PBEsol predicts that the solute Co on the (100) surface of Cu [Fm-3m] (unreconstructed, with the step along [011], on the vicinal (9 -1 1) surface with terraces 11.4 Å wide, one Co per 7.6 Å of step, with Co in place of a step-edge Cu atom) (remark: converged only to about 0.04 eV) has a WF shift vs. the pristine surface of 0.04 eV.